DFT results

r2SCAN ΔSCF on r2SCAN+rVV10 geometries predicts that pristine p(2×2)-reconstructed Ge(100) with buckled dimers (remark: a 3p hole stands in for the 3d one) has a core-level Ge 3d5/2 binding energy (interior line, about 4 Å deep, from the vacuum level, calibrated to one measured line) of 33.80 eV.
r2SCAN ΔSCF on r2SCAN+rVV10 geometries predicts that a Ge atom (bonded to 2 H, and to O of the surface) of intact adsorbed GeH2 on α-cristobalite SiO2(101) with 4.9 single silanols per nm² (coverage 0.61 per nm²) (remark: its lab check passed, but had no case like this; a 3p hole stands in for the 3d one; at best metastable, as a reacted form is lower) has a core-level Ge 3d5/2 binding energy (from the vacuum level of the adsorbate-free surface, calibrated to one measured line) of 35.75 eV.
PBEsol ΔSCF on r2SCAN+rVV10 geometries gives a surface Ge atom (bonded to H and 2 Ge, and to C of the adsorbate; 1.4 Å below the adsorbate-free surface's top heavy atom) beside reacted acetic acid (inserted into a surface Ge-Si bond) on Si$_{0.5}$Ge$_{0.5}$(100) surface with OH bound to the Si atom and H to the Ge atom of each dimer, on alternating sides of the row (coverage 0.82 per nm²) (remark: one random arrangement of the alloy; a 3p hole stands in for the 3d one; other products may be lower) a core-level Ge 3d5/2 binding energy (from the vacuum level of the adsorbate-free surface, calibrated to one measured line) of 33.87 eV and a core-level Ge 3d5/2 binding-energy shift (relative to the substrate's own line) of 0.50 eV.
RPBE ΔSCF on r2SCAN+rVV10 geometries gives a Ge atom (in GeH; bonded to H, and to 3 Ru of the surface) of reacted GeH4 (split into GeH (on Ru) and 3 × H (on Ru)) on bare Ru(0001) (coverage 0.99 per nm²) (remark: its lab check passed, but had no case like this; a 3p hole stands in for the 3d one; other products may be lower) a core-level Ge 3d5/2 binding energy (from the Fermi level, calibrated to one measured line) of 28.79 eV.
r2SCAN ΔSCF on r2SCAN+rVV10 geometries gives a Ge atom (in F3Ge; bonded to 3 F, and to Cu of the surface) of reacted GeF4 (split into F3Ge (on Cu) and F (on Cu)) on Cu(111) (clean surface) (coverage 1.14 per nm²) (remark: its lab check passed, but had no case like this; a 3p hole stands in for the 3d one; other products may be lower) a core-level Ge 3d5/2 binding energy (from the Fermi level, calibrated to one measured line) of 30.46 eV.